Computed values

1. wurtzite ZnO with cerium substituted on 4.17% of cation sites and a compensating cation-vacancy concentration of 4.17% of cation sites, zero pressure, one Zn44Ce2O48 SQS: LDA (remark: not checked against measurements) open-circuit longitudinal sound velocity along the c axis 6.31 km s⁻¹
2. wurtzite GaN with Ca on 18.8% of the cation sites and compensating vacancies on 6.25% of the N sites, stress-free, one quasi-random Ga39Ca9N45 cell: r2SCAN+rVV10 (remark: not checked against measurements) open-circuit longitudinal sound velocity along the c axis 6.92 km s⁻¹
3. wurtzite GaN co-doped with Sr (8.33% of cation sites) and Sn (8.33% of cation sites), zero pressure, one Ga40Sr4Sn4N48 SQS: r2SCAN+rVV10 (remark: not checked against measurements) open-circuit longitudinal sound velocity along the c axis 7.27 km s⁻¹
4. wurtzite ZnO alloyed with Cd at 8.33% of the cation sites, (0001) epitaxial film, +2% biaxial strain, alloy modeled by one Zn44Cd4O48 SQS: r2SCAN+rVV10 (remark: not checked against measurements) open-circuit longitudinal sound velocity along the c axis 5.87 km s⁻¹
5. w-GaN with 8.33% P on the anion sublattice, Ga48P4N44 periodic cell, no epitaxial constraint, relaxed lattice: r2SCAN+rVV10 (remark: not checked against measurements) open-circuit longitudinal sound velocity along the c axis 8.00 km s⁻¹
6. wurtzite AlN with Ca on 25% of the cation sites and Sn on 25% of the cation sites, stress-free, one quasi-random Al24Ca12Sn12N48 cell: HSE06 open-circuit longitudinal sound velocity along the c axis 7.57 km s⁻¹
7. wurtzite ZnS with Cd on 4.17% of the cation sites, stress-free, one quasi-random Zn46Cd2S48 cell: r²SCAN (remark: not checked against measurements) open-circuit longitudinal sound velocity along the c axis 5.97 km s⁻¹
8. wurtzite ZnO alloyed with Co at 16.7% of the cation sites, zero pressure, one Zn40Co8O48 SQS: HSE06 (remark: not checked against measurements; an electronic state is unsure) open-circuit longitudinal sound velocity along the c axis 6.44 km s⁻¹